DFT results

BaSn$_{4}$Te$_{3}$S$_{2}$ (space group R$\bar{3}$m, #166); r²SCAN; crystallographic density D$_{x}$ 5.67 g/cm^3; E$_{coh}$ per atom 3.47 eV/atom
PdAgCd2 (space group Fm-3m), wavelength: 633, thickness: 10; GGA-PBEsol; b* color value (+ yellow, − blue) 37; CIELAB chroma 38; flat-surface solar absorptance 19 %; visible light transmission (VLT) at 10 nm film thickness 66 %; energy width of the hyperbolic regime 0.00 eV; reflectance difference between polarizations at 633 nm 0 points
CaInBr$_{3}$ (space group Cmcm, #63); a fit to the RPA's screening (on r2SCAN's bands); range-separation parameter 1.17 Å⁻¹
NaSbSe$_{2}$ (space group C2/c, #15); r2SCAN+rVV10; net magnetization 0.00 μB/atom
AgAlSiTe$_{4}$ (space group Pc, #7); r²SCAN; net magnetization 0.00 μB/atom
CrVO4-type InPO$_{4}$ (space group Cmcm, #63); DD-r2SCANH with spin-orbit coupling; calculated energy gap 6.48 eV [lab value: band gap 4.5 eV (orthorhombic)]
Rb2AgScCl6 (space group Fm-3m); HSE; calculated E$_{g}$^dir 4.82 eV
In$_{2}$Sn$_{17}$ (space group P1, #1); r2SCAN+rVV10; ε(0) 24.9
CuZn$_{2}$GaS$_{4}$ (space group P$\bar{4}$2m, #111), temperature: 300; Boltzmann equation in r2SCAN; mean phonon thermal conductivity at 300 K calculated with the r2SCAN functional 16.0 W/(m K); κ$_{lat}$ along the lowest-conductivity axis (T = 300 K, BTE, r²SCAN) 15.82 W/(m K); ratio of maximum to minimum directional lattice thermal conductivity at 300 K from the Boltzmann transport equation with the r2SCAN functional 1.04; mean ratio of phonon line width to phonon frequency at 300 K (DFT-BTE, r2SCAN) 1.9 %; fraction of the phonon thermal conductivity carried by interband tunneling at 300 K (r2SCAN BTE) 1 %
CsSbO2 (space group Pma2); r2SCAN+rVV10; net magnetization 0.00 μB/atom
LiNbCl$_{6}$ (space group R$\bar{3}$, #148); r2SCAN+rVV10; crystallographic density D$_{x}$ 2.83 g/cm^3; decomposition energy (negative if stable) 21 meV/atom; E$_{coh}$ per atom 3.73 eV/atom
La$_{2}$ZnO$_{4}$ (space group I4/mmm, #139); an optimally tuned hybrid with spin-orbit coupling; calculated energy gap 2.55 eV
KCaI$_{3}$ (space group Cmcm, #63); r2SCAN+rVV10; net magnetization 0.00 μB/atom
chalcopyrite MnGeP$_{2}$; HSE; calculated energy gap 1.81 eV
BaSb2Se2S2 (space group P-1); r²SCAN; net magnetization 0.00 μB/atom
Ag$_{3}$CuS$_{2}$ (space group Pmmn, #59); r²SCAN; formation energy per atom -0.13 eV/atom
L12 Ni$_{3}$Cu; r²SCAN; spin polarisation P of the electric current 32 %; smallest unscreened plasma frequency for any polarisation direction 6.58 eV; highest Drude plasma frequency along any direction 6.58 eV; resistivity × mean free path (ρλ) 6.2 10⁻¹⁶ Ω m²; ρλ along the best axis 6.2 10⁻¹⁶ Ω m²; ρλ figure of merit along the least favorable axis 6.2 10⁻¹⁶ Ω m²
RaTeI (space group Pnma, #62); HSE; calculated E$_{g}$^dir 1.86 eV
BiSbS$_{2}$I$_{2}$ (space group Pmn2$_{1}$, #31); r2SCAN+rVV10 (remark: without LO-TO splitting); highest optical phonon frequency at Γ 325 1/cm
Ti4CN3 (space group Pm-3m); linear response in PBEsol; λ$_{e}$-ph 0.52
AcTe$_{2}$F (space group Amm2, #38); r2SCAN+rVV10; width of the transparency window above the lowest plasmon 0.00 eV; energy width of the hyperbolic regime 2.21 eV; CIELAB chroma 42; CIELAB lightness 76; color coordinate a* 3; b* color value (+ yellow, − blue) 42
Li$_{6}$NiZn$_{2}$Si$_{3}$ (space group Imm2, #44); r²SCAN; crystallographic density D$_{x}$ 3.34 g/cm^3; decomposition energy (negative if stable) 78 meV/atom; E$_{coh}$ per atom 2.86 eV/atom; DOS at the Fermi level 0.24 per eV per atom
NbI$_{3}$Cl$_{2}$ (space group Imm2, #44); HSE; calculated energy gap 2.06 eV
Li3Ir2Pd (space group P-6m2); phonons alone in PBEsol, at 300 K, with spin-orbit coupling; electron-phonon resistivity at 300 K (SOC included) 9.68 μΩ cm; electron mean free path at 300 K including spin-orbit coupling 14.1 nm